formula  space group  system  theory  formation energy [eV per atom]
Pt1−xRhx (x = 0.25)  No. 225  random-alloy phase  r2SCAN  -0.01
WxCr1−xB (x = 0.75)  No. 141  random-alloy phase  r2SCAN  -0.38
CoBaS2  No. 2  -  r2SCAN  -1.42
K2Mg2Si2O7  P-31m  -  r2SCAN  -2.82
CoHfP  No. 62  -  r2SCAN  -1.10
Zr4GeN2  No. 63  -  r2SCAN  -1.42
ZrxTi1−xO2 (x = 0.625)  No. 14  random-alloy phase  r2SCAN  -3.54
Ga2BaBr6  No. 146  -  r²SCAN+rVV10  -1.38
InxAl1−xAs (x = 0.378)  No. 216  random-alloy phase  r²SCAN+rVV10  -0.50
open-framework Si (Si24)  -  -  r2SCAN  0.11
Rh2KP2  No. 139  -  r2SCAN  -0.85
filled skutterudite Ru4LaAs12  -  -  r2SCAN  -0.56
Sb2S0.312Se2.688  No. 62  random-alloy phase  r²SCAN+rVV10  -0.29
HfxZr1−xS2 (x = 0.886)  No. 164  random-alloy phase  r²SCAN+rVV10  -1.80
CaVxFe1−xO3 (x = 0.75)  No. 62  random-alloy phase  r²SCAN+U  -2.81
Cu2Sr3O4Br2  No. 139  -  r²SCAN+rVV10  -2.15
Ba4Nb0.75Ta1.25O9  P63/m  random alloy  r2SCAN  -3.20
BaCrC  P4/nmm  -  r²SCAN+rVV10  0.03
SrBiSbO6  P-31m  random alloy  r2SCAN  -1.78
CuAl(Te1−xSx)2 (x = 0.375)  No. 122  random-alloy phase  r²SCAN+rVV10  -0.56
NiAl1−xZnx (x = 0.767)  No. 221  random-alloy phase  r2SCAN  -0.34
Ga6Ca5O14  No. 36  -  r2SCAN  -2.59
Ti2CS MAX phase  -  -  r2SCAN  -1.43
Ca(LuxAl1−x)2O4 (x = 0.75)  No. 62  random-alloy phase  r2SCAN  -3.50